{"formula": "CsCl-type IrAl(110) with one adsorbed N atom per cell", "case": "101 Å² surface cell", "xc": "PBEsol + Boltzmann transport", "remark": "the same calculation in r2SCAN missed its lab check on pure metals; a wider cell would probably scatter more", "diffuse scattering fraction 1 - p (0 for specular scattering)": 0.315, "current-direction-averaged slope of film resistivity versus inverse thickness per surface, thick-film limit [μΩ cm nm]": 12.85, "thickness-normalized surface resistivity contribution, Δρ·t per surface, thick film, [001] current direction [μΩ cm nm]": 5.30, "thickness-normalized surface resistivity contribution, Δρ·t per surface, thick film, [1-10] current direction [μΩ cm nm]": 20.18, "non-specular (diffuse) scattering cross section per defect [Å²]": 8.4, "increase in ρt over the clean surface, normalized to 1 defect per nm² [μΩ cm nm]": 3.41}
{"formula": "D513 Ni2Al3(11-20) with 8.1 O atoms per nm², deposited at random and annealed", "case": "mean of 2 samples, 135 Å² surface cell", "xc": "PBEsol + Boltzmann transport", "remark": "the same calculation in r2SCAN missed its lab check on pure metals", "diffuse scattering fraction 1 - p (0 for specular scattering)": 0.810, "current-direction-averaged slope of film resistivity versus inverse thickness per surface, thick-film limit [μΩ cm nm]": 22.51, "thickness-normalized surface resistivity contribution, Δρ·t per surface, thick film, [0001] current direction [μΩ cm nm]": 26.03, "thickness-normalized surface resistivity contribution, Δρ·t per surface, thick film, [1-100] current direction [μΩ cm nm]": 18.98}
{"formula": "(110)-oriented CsCl-type RuAl surface with extra RuAl lattice sites filled at random to a coverage of 0.25 monolayer", "case": "mean of 2 samples, 101 Å² surface cell", "xc": "r²SCAN + Boltzmann transport", "remark": "this method missed its lab check on pure metals", "diffuse scattering fraction 1 - p (0 for specular scattering)": 0.724, "current-direction-averaged slope of film resistivity versus inverse thickness per surface, thick-film limit [μΩ cm nm]": 7.89, "thickness-normalized surface resistivity contribution, Δρ·t per surface, thick film, [001] current direction [μΩ cm nm]": 4.37, "thickness-normalized surface resistivity contribution, Δρ·t per surface, thick film, [1-10] current direction [μΩ cm nm]": 11.41}
{"formula": "Lu-terminated CrB-type LuSi(010) with a flat, clean surface", "case": "cut with its top layer 0.63 Å above the next (Si) layer, primitive surface cell", "xc": "LAK + Boltzmann transport", "remark": "the same calculation in r2SCAN missed its lab check on pure metals", "diffuse scattering fraction 1 - p (0 for specular scattering)": 0.045, "current-direction-averaged slope of film resistivity versus inverse thickness per surface, thick-film limit [μΩ cm nm]": 1.84, "thickness-normalized surface resistivity contribution, Δρ·t per surface, thick film, [001] current direction [μΩ cm nm]": 1.34, "thickness-normalized surface resistivity contribution, Δρ·t per surface, thick film, [100] current direction [μΩ cm nm]": 2.33, "surface diffuseness 1 − p of the unrelaxed structure (0 = fully specular)": 0.042, "excess resistivity × film thickness per surface, thick-film limit, assuming completely diffuse surface scattering [μΩ cm nm]": 40.46}
{"formula": "Ni adsorbed on Al-terminated NiAl(100) (CsCl structure, one adatom per cell)", "case": "131 Å² surface cell", "xc": "r²SCAN + Boltzmann transport", "remark": "this method missed its lab check on pure metals", "diffuse scattering fraction 1 - p (0 for specular scattering)": 0.238, "(ρ − ρ_bulk)·d per surface of a thick film [μΩ cm nm]": 2.70, "non-specular (diffuse) scattering cross section per defect [Å²]": 28.3, "increase in ρt over the clean surface, normalized to 1 defect per nm² [μΩ cm nm]": 3.21}
{"formula": "bare, flat fcc Cu(332) surface", "case": "primitive surface cell", "xc": "r²SCAN + Boltzmann transport", "remark": "this method missed its lab check", "diffuse scattering fraction 1 - p (0 for specular scattering)": 0.319, "current-direction-averaged slope of film resistivity versus inverse thickness per surface, thick-film limit [μΩ cm nm]": 3.78, "thickness-normalized surface resistivity contribution, Δρ·t per surface, thick film, [1-10] current direction [μΩ cm nm]": 1.90, "thickness-normalized surface resistivity contribution, Δρ·t per surface, thick film, [11-3] current direction [μΩ cm nm]": 5.66, "surface diffuseness 1 − p of the unrelaxed structure (0 = fully specular)": 0.316, "excess resistivity × film thickness per surface, thick-film limit, assuming completely diffuse surface scattering [μΩ cm nm]": 11.85}
{"formula": "fcc Rh(111) roughened by a compact island of about half a monolayer of its own atoms", "case": "100 Å² surface cell", "xc": "LAK + Boltzmann transport", "remark": "the same calculation in r2SCAN missed its lab check", "diffuse scattering fraction 1 - p (0 for specular scattering)": 0.903, "(ρ − ρ_bulk)·d per surface of a thick film [μΩ cm nm]": 4.67}
{"formula": "Al-terminated Os2Al3-type Ru2Al3(101) with a flat, clean surface", "case": "cut with its top layer 0.58 Å above the next (Al) layer, termination variant 1, primitive surface cell", "xc": "r²SCAN + Boltzmann transport", "remark": "this method missed its lab check on pure metals", "diffuse scattering fraction 1 - p (0 for specular scattering)": 1.029, "current-direction-averaged slope of film resistivity versus inverse thickness per surface, thick-film limit [μΩ cm nm]": 46.18, "thickness-normalized surface resistivity contribution, Δρ·t per surface, thick film, [010] current direction [μΩ cm nm]": 5.91, "thickness-normalized surface resistivity contribution, Δρ·t per surface, thick film, [10-1] current direction [μΩ cm nm]": 86.39, "surface diffuseness 1 − p of the unrelaxed structure (0 = fully specular)": 1.041, "excess resistivity × film thickness per surface, thick-film limit, assuming completely diffuse surface scattering [μΩ cm nm]": 44.86}
{"formula": "RhAl(110), CsCl structure type, smooth bare surface", "case": "100 Å² surface cell", "xc": "LAK + Boltzmann transport", "remark": "the same calculation in r2SCAN missed its lab check on pure metals", "diffuse scattering fraction 1 - p (0 for specular scattering)": 0.100, "current-direction-averaged slope of film resistivity versus inverse thickness per surface, thick-film limit [μΩ cm nm]": 2.92, "thickness-normalized surface resistivity contribution, Δρ·t per surface, thick film, [001] current direction [μΩ cm nm]": 1.62, "thickness-normalized surface resistivity contribution, Δρ·t per surface, thick film, [1-10] current direction [μΩ cm nm]": 4.43, "surface diffuseness 1 − p of the unrelaxed structure (0 = fully specular)": 0.094, "excess resistivity × film thickness per surface, thick-film limit, assuming completely diffuse surface scattering [μΩ cm nm]": 29.29}
{"formula": "Al-terminated P6322 Al5W(0001) with a flat, clean surface", "case": "primitive surface cell", "xc": "PBEsol + Boltzmann transport", "remark": "the same calculation in r2SCAN missed its lab check on pure metals", "diffuse scattering fraction 1 - p (0 for specular scattering)": 0.007, "(ρ − ρ_bulk)·d per surface of a thick film [μΩ cm nm]": 0.28, "surface diffuseness 1 − p of the unrelaxed structure (0 = fully specular)": 0.016, "excess resistivity × film thickness per surface, thick-film limit, assuming completely diffuse surface scattering [μΩ cm nm]": 42.06}
{"formula": "hcp Ru(10-10) roughened by a compact island of about half a monolayer of its own atoms", "case": "cut with its top layer 0.78 Å above the next, 92 Å² surface cell", "xc": "r²SCAN + Boltzmann transport", "remark": "this method missed its lab check", "diffuse scattering fraction 1 - p (0 for specular scattering)": 0.851, "current-direction-averaged slope of film resistivity versus inverse thickness per surface, thick-film limit [μΩ cm nm]": 5.75, "thickness-normalized surface resistivity contribution, Δρ·t per surface, thick film, [1-210] current direction [μΩ cm nm]": 7.86, "thickness-normalized surface resistivity contribution, Δρ·t per surface, thick film, [0001] current direction [μΩ cm nm]": 3.66}
{"formula": "SiO2/Ir(110) interface with fcc Ir and a thin melt-quenched SiO2 layer", "case": "layer of 38 atoms per nm², mean of 2 samples, 125 Å² surface cell", "xc": "PBEsol+SOC + Boltzmann transport", "remark": "the same calculation in r2SCAN missed its lab check; a learned potential made the layer", "diffuse scattering fraction 1 - p (0 for specular scattering)": 0.752, "current-direction-averaged slope of film resistivity versus inverse thickness per surface, thick-film limit [μΩ cm nm]": 5.52, "thickness-normalized surface resistivity contribution, Δρ·t per surface, thick film, [1-10] current direction [μΩ cm nm]": 4.55, "thickness-normalized surface resistivity contribution, Δρ·t per surface, thick film, [001] current direction [μΩ cm nm]": 6.50}
{"formula": "C1 (fluorite) PtAl2(110) with one N* adsorbate per cell", "case": "148 Å² surface cell", "xc": "LAK + Boltzmann transport", "remark": "the same calculation in r2SCAN missed its lab check on pure metals", "diffuse scattering fraction 1 - p (0 for specular scattering)": 0.657, "current-direction-averaged slope of film resistivity versus inverse thickness per surface, thick-film limit [μΩ cm nm]": 9.56, "thickness-normalized surface resistivity contribution, Δρ·t per surface, thick film, [1-10] current direction [μΩ cm nm]": 9.10, "thickness-normalized surface resistivity contribution, Δρ·t per surface, thick film, [001] current direction [μΩ cm nm]": 10.02, "non-specular (diffuse) scattering cross section per defect [Å²]": 44.6, "increase in ρt over the clean surface, normalized to 1 defect per nm² [μΩ cm nm]": 6.49}
{"formula": "Si-terminated A15 Mo3Si(111) with a flat, clean surface", "case": "primitive surface cell", "xc": "r²SCAN + Boltzmann transport", "remark": "this method missed its lab check on pure metals", "diffuse scattering fraction 1 - p (0 for specular scattering)": 0.961, "(ρ − ρ_bulk)·d per surface of a thick film [μΩ cm nm]": 16.11, "surface diffuseness 1 − p of the unrelaxed structure (0 = fully specular)": 0.960, "excess resistivity × film thickness per surface, thick-film limit, assuming completely diffuse surface scattering [μΩ cm nm]": 16.76}
{"formula": "fcc aluminum (111) substrate with a thin melt-quenched tantalum overlayer", "case": "layer of 29 atoms per nm², mean of 2 samples, 111 Å² surface cell", "xc": "PBEsol + Boltzmann transport", "remark": "the same calculation in r2SCAN missed its lab check; a learned potential made the layer; so thin a layer can crystallize, which makes the result depend on the cell", "diffuse scattering fraction 1 - p (0 for specular scattering)": 0.963, "(ρ − ρ_bulk)·d per surface of a thick film [μΩ cm nm]": 8.60}
{"formula": "Si-terminated C54 TiSi2(010) roughened by 0.5 monolayer of its own atoms on random lattice sites", "case": "mean of 2 samples, cut with its top layer 0.72 Å above the next (Ti) layer, 163 Å² surface cell, with a the shortest axis and c the longest", "xc": "LAK + Boltzmann transport", "remark": "the same calculation in r2SCAN missed its lab check on pure metals; the bare face reconstructs in this cell", "diffuse scattering fraction 1 - p (0 for specular scattering)": 0.816, "current-direction-averaged slope of film resistivity versus inverse thickness per surface, thick-film limit [μΩ cm nm]": 15.81, "thickness-normalized surface resistivity contribution, Δρ·t per surface, thick film, [100] current direction [μΩ cm nm]": 14.69, "thickness-normalized surface resistivity contribution, Δρ·t per surface, thick film, [001] current direction [μΩ cm nm]": 16.98}
{"formula": "L10 TiAl(111) with one adsorbed C atom per cell", "case": "111 Å² surface cell", "xc": "r²SCAN + Boltzmann transport", "remark": "this method missed its lab check on pure metals", "diffuse scattering fraction 1 - p (0 for specular scattering)": 0.912, "current-direction-averaged slope of film resistivity versus inverse thickness per surface, thick-film limit [μΩ cm nm]": 16.63, "thickness-normalized surface resistivity contribution, Δρ·t per surface, thick film, [1-10] current direction [μΩ cm nm]": 12.72, "thickness-normalized surface resistivity contribution, Δρ·t per surface, thick film, [11-2] current direction [μΩ cm nm]": 20.54, "non-specular (diffuse) scattering cross section per defect [Å²]": 9.5, "increase in ρt over the clean surface, normalized to 1 defect per nm² [μΩ cm nm]": 1.74}
{"formula": "Cl adatom on MnP-type PdSi(010), one per surface cell", "case": "137 Å² surface cell", "xc": "PBEsol + Boltzmann transport", "remark": "the same calculation in r2SCAN missed its lab check on pure metals", "diffuse scattering fraction 1 - p (0 for specular scattering)": 0.611, "current-direction-averaged slope of film resistivity versus inverse thickness per surface, thick-film limit [μΩ cm nm]": 14.29, "thickness-normalized surface resistivity contribution, Δρ·t per surface, thick film, [100] current direction [μΩ cm nm]": 11.21, "thickness-normalized surface resistivity contribution, Δρ·t per surface, thick film, [001] current direction [μΩ cm nm]": 17.35, "non-specular (diffuse) scattering cross section per defect [Å²]": 23.7, "increase in ρt over the clean surface, normalized to 1 defect per nm² [μΩ cm nm]": 5.55}
{"formula": "CoSi2(100) (CaF2 structure type, Si termination) + 1 adsorbed C atom per surface unit of the calculation", "case": "113 Å² surface cell", "xc": "r²SCAN + Boltzmann transport", "remark": "this method missed its lab check on pure metals; the bare face reconstructs in this cell; includes a change of the whole surface's reconstruction", "diffuse scattering fraction 1 - p (0 for specular scattering)": 0.572, "(ρ − ρ_bulk)·d per surface of a thick film [μΩ cm nm]": 9.36, "non-specular (diffuse) scattering cross section per defect [Å²]": -7.0, "increase in ρt over the clean surface, normalized to 1 defect per nm² [μΩ cm nm]": -1.15}
{"formula": "Al-terminated D023 Al3Zr(101) with a flat, clean surface", "case": "cut with its top layer 0.49 Å above the next (Al) layer, termination variant 1, primitive surface cell", "xc": "r²SCAN + Boltzmann transport", "remark": "this method missed its lab check on pure metals", "diffuse scattering fraction 1 - p (0 for specular scattering)": 0.511, "current-direction-averaged slope of film resistivity versus inverse thickness per surface, thick-film limit [μΩ cm nm]": 24.88, "thickness-normalized surface resistivity contribution, Δρ·t per surface, thick film, [010] current direction [μΩ cm nm]": 5.78, "thickness-normalized surface resistivity contribution, Δρ·t per surface, thick film, [10-1] current direction [μΩ cm nm]": 44.22, "surface diffuseness 1 − p of the unrelaxed structure (0 = fully specular)": 0.516, "excess resistivity × film thickness per surface, thick-film limit, assuming completely diffuse surface scattering [μΩ cm nm]": 48.68}
{"formula": "D022 Al3Hf(112) under a thin melt-quenched TiN layer", "case": "layer of 45 atoms per nm², mean of 2 samples, 116 Å² surface cell", "xc": "r²SCAN + Boltzmann transport", "remark": "this method missed its lab check on pure metals; a learned potential made the layer; so thin a layer can crystallize, which makes the result depend on the cell", "diffuse scattering fraction 1 - p (0 for specular scattering)": 0.893, "current-direction-averaged slope of film resistivity versus inverse thickness per surface, thick-film limit [μΩ cm nm]": 23.68, "thickness-normalized surface resistivity contribution, Δρ·t per surface, thick film, [11-1] current direction [μΩ cm nm]": 28.58, "thickness-normalized surface resistivity contribution, Δρ·t per surface, thick film, [1-10] current direction [μΩ cm nm]": 18.78}
{"formula": "D022 Al3Hf(112) roughened by a half-monolayer strip of its own atoms between two straight steps", "case": "steps about 11.1 Å apart, 116 Å² surface cell", "xc": "LAK + Boltzmann transport", "remark": "the same calculation in r2SCAN missed its lab check on pure metals", "diffuse scattering fraction 1 - p (0 for specular scattering)": 0.669, "current-direction-averaged slope of film resistivity versus inverse thickness per surface, thick-film limit [μΩ cm nm]": 17.70, "(ρ − ρ_bulk)·t per surface of a thick film (current along [11-1], ∥ steps) [μΩ cm nm]": 17.79, "thick-film resistivity increase times thickness per surface for current along [1-10], perpendicular to the steps [μΩ cm nm]": 17.58}
{"formula": "Al/Sc-terminated L12 Al3Sc(110) with a flat, clean surface", "case": "primitive surface cell", "xc": "LAK + Boltzmann transport", "remark": "the same calculation in r2SCAN missed its lab check on pure metals", "diffuse scattering fraction 1 - p (0 for specular scattering)": 0.158, "current-direction-averaged slope of film resistivity versus inverse thickness per surface, thick-film limit [μΩ cm nm]": 3.92, "thickness-normalized surface resistivity contribution, Δρ·t per surface, thick film, [001] current direction [μΩ cm nm]": 3.93, "thickness-normalized surface resistivity contribution, Δρ·t per surface, thick film, [1-10] current direction [μΩ cm nm]": 3.90, "surface diffuseness 1 − p of the unrelaxed structure (0 = fully specular)": 0.176, "excess resistivity × film thickness per surface, thick-film limit, assuming completely diffuse surface scattering [μΩ cm nm]": 24.77}
{"formula": "Al-terminated θ-CuAl2(110) with a flat, clean surface", "case": "cut with its top layer 1.35 Å above the next (Al) layer, termination variant 1, primitive surface cell", "xc": "PBEsol + Boltzmann transport", "remark": "the same calculation in r2SCAN missed its lab check on pure metals", "diffuse scattering fraction 1 - p (0 for specular scattering)": 0.376, "current-direction-averaged slope of film resistivity versus inverse thickness per surface, thick-film limit [μΩ cm nm]": 4.69, "thickness-normalized surface resistivity contribution, Δρ·t per surface, thick film, [001] current direction [μΩ cm nm]": 3.80, "thickness-normalized surface resistivity contribution, Δρ·t per surface, thick film, [1-10] current direction [μΩ cm nm]": 5.58, "surface diffuseness 1 − p of the unrelaxed structure (0 = fully specular)": 0.409, "excess resistivity × film thickness per surface, thick-film limit, assuming completely diffuse surface scattering [μΩ cm nm]": 12.49}